We ran DFT (PBEsol) on PdK2Br4 (P4/mmm, no. 123) (remark: without LO-TO splitting) and found that its highest phonon wavenumber at q = 0 (without LO–TO splitting) is 258 cm⁻¹. Measurements on it find a highest zone-centre phonon of 260 cm⁻¹ (vibrational spectroscopy). When D022-TiGa3 (I4/mmm) (+0.5% biaxial strain in the (001) plane) is calculated with DFT (PBEsol), the basal-plane resistivity scaling figure of merit (ρ0λ) is 13.90 10⁻¹⁶ Ω m², the ρλ figure of merit for c-axis transport is 15.32 10⁻¹⁶ Ω m², the strain energy is 0.695 meV atom⁻¹ and the mean in-plane normal stress in the tension-positive convention is 1.324 GPa. We ran DFT (PBEsol) on HfSiS (P4/nmm) and found that its incompressibility is 149 GPa. We ran PET-OMAD-S (machine-learned potential) on CaB2SnO6 (R-3) and found that its mean phonon thermal conductivity κph at a temperature of 300 K is 9.463 W/(m·K), its 300 K lattice thermal conductivity (LTC) transverse to the c axis is 10.76 W/(m·K), its lattice thermal conductivity κL along c at room temperature is 6.863 W/(m·K) and its directionally averaged lattice thermal conductivity at room temperature without isotope scattering is 9.694 W/(m·K).